Simulation summary

At the DFT-LDA level, CuCdInS3 [Cm] shows a cell volume per atom of 21.5 A^3/atom.
At the HSE06 hybrid DFT level, Al4GaNAs4 [I-4, No. 82] shows a lowest zone-center optical phonon frequency (negative if imaginary) of 116.1 1/cm.
According to DFT (PBEsol), Cs3F2Br [P-3m1, No. 164] ((10-10) plane strained biaxially by -4.5%, remaining dimensions unchanged) has a lowest zone-center optical phonon frequency (negative if imaginary) of 48.05 1/cm, an average ε_∞ of 2.771 and a zero-frequency electronic refractive index (directional average) of 1.665.
According to PET-OMAD-S (machine-learned potential), NaSr2LaSe4 [P2/m] (-1% biaxial strain in the (001) plane) has a cell volume per atom of 28.6 A^3/atom.
At the PET-OMat-S+D3(BJ) (machine-learned potential) level, ZnHg3Se4 [Cm] shows a Hill-averaged shear modulus G_H of 13.95 GPa, an E_Hill of 38.16 GPa, a highest Γ-point phonon frequency of the simulation cell of 193.4 1/cm, a mixing energy relative to ZnSe and HgSe in the P63mc structure of 17.03 meV per atom, a Poisson's ratio from the Hill-averaged bulk and shear moduli of 0.367 and a longitudinal wave speed c_L in a polycrystal of 3.005 km s⁻¹.
According to r2SCAN meta-GGA, the barium zinc silicide BaZn2Si [R-3m, No. 166] (in the BaCu2Si lattice) has a N(E) within ~0.2 eV of E_F of 0.522 states/eV per atom, a mean magnitude of the group velocity on the Fermi surface of 5.310 10⁵ m/s, a direction-averaged ω_p of 4.898 eV, an in-plane Drude plasma frequency of 5.083 eV, a Drude plasma energy ħω_p along the c axis of 4.505 eV and a directionally averaged resistivity–mean free path product of 13.28 10⁻¹⁶ Ω m².
At the AM05 level, the iridium nickel germanide IrNiGe [P4/nmm, No. 129] shows a N(E) within ~0.2 eV of E_F of 0.897 states/eV per atom.
At the MACE-MPA-0+D3(BJ) (machine-learned potential) level, ScHfTaO6 [P42nm] shows an elastic stiffness c44 of 97.68 GPa, a Poisson's ratio from the Hill-averaged bulk and shear moduli of 0.299, a longitudinal wave speed c_L in a polycrystal of 6.680 km s⁻¹, a speed of sound (shear waves, polycrystal) of 3.574 km s⁻¹ and a θ_D^el of 516.2 K.